{"formula": "4H-SiC", "sg": "P63mc", "case": "Sc on Si's site next to interstitial C, 4H polytype, charge -2, Cs symmetry, local vibrational mode: the highest of 3, mainly a stretch of C-C", "xc": "HSE06 at r2SCAN's lattice", "harmonic wavenumber [cm-1]": 1513}
{"formula": "clean W(110)", "case": "tetrakis(ethylmethylamido)hafnium adsorbed on a full inhibitor layer of ethanol (bound by EtOH → C2H5O* + ½ H2; 6.7 per nm²), lateral cell area 1.48 nm², under 10 Pa of gas", "xc": "transition-state theory on rev-vdW-DF2//r2SCAN+rVV10", "remark": "not checked against measurements; with estimated vibrations", "log10 of the equilibrium fractional coverage by the intact molecule, ignoring reactions (250 °C)": -11.2}
{"formula": "polar Pca2₁ HfO₂ containing Mg on 3.12% of cation sites together with compensating O-site vacancies on 1.56% of O sites", "case": "(111) layer biaxially strained by +2%, one Hf₃₁MgO₆₃ quasirandom cell, no configurational averaging", "xc": "DFT-PBEsol", "remark": "not checked against measurements", "lattice constant a [Å]": 5.271, "lattice constant b [Å]": 5.060, "lattice constant c [Å]": 5.081}
{"formula": "InGaZnO₄ in the amorphous phase", "case": "Ga atom (neighbours O at 1.86, 1.87, 1.99 and 2.02 Å; H at 1.65 Å; nearest metal Zn at 2.93 Å; 1.65 Å from the defect) at an O vacancy holding one H (charge -1; as H on metal; the missing O was bonded to 3 In and 1 Ga; nearest metals Ga at 2.0 Å, Ga at 2.2 Å, In at 2.3 Å, In at 2.3 Å and In at 2.9 Å)", "xc": "HSE06 ΔSCF on r2SCAN geometries", "remark": "not checked against measurements; a learned potential made the glass; metals trap two of the electrons, and in HSE06 such forms are almost never as stable as charge +1; includes a lasting rearrangement of the glass; without the cell's charged background, about 0.2 eV higher per unit of positive charge", "core-level Ga 2p binding-energy shift (relative to its element's mean in the defect-free film) [eV]": -0.37}
{"formula": "Si", "case": "monovacancy next to a substitutional Al impurity (V_Si–Al_Si), charge -2, spin 1/2, about C2h symmetry, nucleus: Si with 3 Si at 2.35 to 2.41 Å and 1 Al at 2.74 Å, with the most spin, mean of 4 alike", "xc": "hybrid DFT (HSE06)", "remark": "the isotropic part lacks core polarization", "isotropic ²⁹Si hyperfine coupling a [MHz]": -155, "axial ²⁹Si hyperfine coupling b (A∥ = a + 2b) [MHz]": -16.1}
{"formula": "the reaction MeCpH* → (MeCp)* + H* on Ir(211)", "case": "MeCpH: 1-methylcyclopentadiene", "xc": "r2SCAN+rVV10//rev-vdW-DF2", "remark": "the same calculation in rev-vdW-DF2 missed its lab check", "activation barrier from the adsorbed reactant [eV]": 0.69, "energy of the transition state relative to the gas-phase reactant [eV]": -3.16}
{"formula": "bare (100) face of TiN", "case": "reaction Ru(EtCp)2 → C14H17Ru* + H* (by C-H scission, on the surface's metal atoms; Ru(EtCp)2 = bis(ethylcyclopentadienyl)ruthenium) at a full inhibitor layer of acetic acid (bound by AcOH → C2H3O2* + ½ H2; 5.6 per nm²), lateral cell area 1.78 nm², under 10 Pa of gas", "xc": "transition-state theory on optB88-vdW//r2SCAN+rVV10", "remark": "not checked against measurements; from a constrained structure, not a true saddle; with estimated vibrations", "Arrhenius activation energy of the reaction from the adsorbed state (250 °C) [eV]": 3.05, "log10 of the rate constant of the reaction from the adsorbed state in s⁻¹ (250 °C)": -15.9, "log10 of the reaction probability per collision (250 °C)": -28.0}
{"formula": "a-InGaO (In:Ga = 1:1)", "case": "O atom (bonded to 2 In and 1 Ga; 3.12 Å from the defect) at interstitial H (charge -1; as H on metal; nearest metals Ga at 1.6 Å, Ga at 2.0 Å, Ga at 2.8 Å, In at 3.2 Å and In at 3.2 Å)", "xc": "DFT (r2SCAN)", "remark": "not checked against measurements; a learned potential made the glass; usually not the lowest form at this charge; without the cell's charged background, about 0.2 eV higher per unit of positive charge; with the core hole its sign may differ", "initial-state O 1s binding-energy shift (relative to its element's mean in the defect-free film) [eV]": -0.42, "initial-state O 1s binding-energy shift (relative to the same atom without the defect) [eV]": 0.03}